- rock-salt SiC: TPSS (remark: doubtful: it includes the strain energy of another functional's geometry) E − EZB 753.1 meV atom⁻¹